MACE-MPA-0 (machine-learned potential) predicts that AuSnBi (F-43m) has a lowest optical phonon at the zone centre (negative if imaginary) of 74.77 cm⁻¹. PBEsol gives MgCuInS₃ (Cm, monoclinic) a bulk modulus of 68 GPa. optB88-vdW predicts that Cs₂SeI₄ (I4/mmm, tetragonal) has a lowest optical phonon at the zone centre (negative if imaginary) of 11.59 cm⁻¹. HSE06 predicts that MgHgS₂ (C2/m, monoclinic) has a computed band gap of 2.5 eV. PBEsol gives Na₃TaSe₂S₂ (Fmm2, orthorhombic) a bulk modulus of 21 GPa. MS2 gives Pb₃CdS₂Se₂ (R3m, rhombohedral) (remark: doubtful: it includes the strain energy of another functional's geometry) a formation energy of -0.5 eV/atom. PET-OMAD-S (machine-learned potential) gives SrIr₃Ga₂ (P6/mmm, hexagonal) a shear modulus (Hill average) of 77.63 GPa, a Young's modulus (Hill average) of 201.1 GPa, an elastic constant C11 of 247.7 GPa, an elastic constant C12 of 92.92 GPa, an elastic constant C13 of 128.4 GPa and an elastic constant C33 of 294.4 GPa. EV93 predicts that LiCaBN₂ (I4̄m2, tetragonal) has a mean electron effective mass of 0.58 m_e. HSE06 predicts that Pd₁₀ZnAg (C2/m, monoclinic) has a computed band gap of 0.0 eV. r2SCAN predicts that Na2YAgI6 (R3) has a mean electronic relative permittivity of 3.644, a long-wavelength refractive index (mean over directions) of 1.909 and a birefringence (extraordinary less ordinary index) of -0.119. PET-OMat-S (machine-learned potential) predicts that TaCoSi (F-43m) has a formation energy of -0.6 eV/atom. r2SCAN gives Na2SrS2 (P-3m1) (on the lattice of Na2BaS2) a computed smallest direct gap of 3.186 eV. SevenNet-l3i5+D3(BJ) (machine-learned potential) predicts that WMo₃Se₄Te₄ (P3m1, trigonal) (sheared by +1.12% between the [11̄00] and [112̄0] axes) has a lowest optical phonon at the zone centre (negative if imaginary) of 10.18 cm⁻¹. OFR2 predicts that HfZrTiSeS5 (Cm) (remark: doubtful: it includes the strain energy of another functional's geometry) has an energy of mixing from HfZrTiS6 and HfZrTiSe6 in the Cm structure of 1.244 meV/atom. HSE06 predicts that InAl2GaO6 (Cm) has a volume of 11 Å³/atom. MS0 gives Al3GaN4 (P-43m) an energy of mixing from AlN and GaN in the F-43m structure of -1.984 meV/atom.